Computed values

## [Ta(C<sub>3</sub>H<sub>4</sub>O<sub>3</sub>)(OH)<sub>3</sub>(H<sub>2</sub>O)] in water, distorted octahedral, singlet, ligand bound by 1 alcohol O and 1 carboxyl O; ligand, in any protonation state: L-lactate
ωB97M-V/SMD//B3LYP-D4 with no outer waters results
Wiberg bond order from Ta to the ligand's alcohol O: 0.87
Wiberg bond order from Ta to the ligand's carboxyl O: 0.48
lowest Wiberg bond order from Ta to hydroxide: 0.91
highest Wiberg bond order from Ta to hydroxide: 0.96
Wiberg bond order from Ta to water: 0.28